PBE gives a two-dimensional (2D) nanosheet of GaNbO2Se2 a mean distance to the closest neighbouring atom of 2.092 Å, a separation of the outermost nuclei along the surface normal of 2.783 Å, an a of 3.479 Å, a b-axis lattice constant of 6.825 Å and an average first-shell bond length around the O site of 2.212 Å. PBE0@PBE gives InB7N8 (No. 38) (P = 2 GPa) a calculated Eg^dir of 3.154 eV. revPBE predicts that Ag3CdNiSe4 (No. 215) (treated as non-magnetic) has a DOS near EF (about ±0.4 eV) of 0.779 states/eV per atom. LDA predicts that Mo3SnS8 (No. 25) ((010) plane strained biaxially by +2.4%, remaining dimensions unchanged) (remark: doubtful: the average over energy may be far from the value at the Fermi level itself, and can even change the other way) has a DOS near EF (about ±0.4 eV) of 0.234 states/eV per atom. r2SCAN+D3(BJ) predicts that Lu2Si2O7 (No. 11) has a ΔEf of -3.5 eV/atom. PBE+D3(BJ) predicts that gamma-GaSe (R3m) (-1.6% biaxial strain in the (0001) plane) has a strain component in the direction normal to (0001) of 1.012 %. PET-OMat-S (machine-learned potential) predicts that Co3NiSi4 (No. 146) has a volume of 11 Å^3/atom. GW (G0W0@PBE) predicts that HfPbO4 (No. 115) (constrained to the HfZrO4 lattice) has a calculated VBM–CBM gap of 1.0 eV.